compound & case & functional & remark & result \\
\hline
otherwise H-covered Si(001)-2×1 & reaction Cl* + H* → HCl(g) (recombinative desorption) at neighbouring atoms of two dimers in one row (Si-Cl and Si-H), 2.36 nm² cell & r2SCAN+rVV10 & - & zero-point correction to the reaction energy (to the separated products) -0.08 eV \\
otherwise clean Si0.5Ge0.5(001)-(2×1) strained to the Si lattice constant (−2.0%) & reaction SiCl3* → SiCl2* + Cl* (decomposition of an adsorbed fragment; the group's Cl moves to a surface Si atom that is two bonds from its site, and its Si atom bonds to a surface Ge atom that is two bonds from its site) at the two atoms of one dimer (Si-SiCl3 and Si-Cl), 2.36 nm² simulation cell & r2SCAN+rVV10 & a state with two lone dangling bonds may have a lower, spin-polarized form; one random arrangement of the alloy; the reference surface relaxed to a lower form & zero-point correction to the reaction energy 0.01 eV \\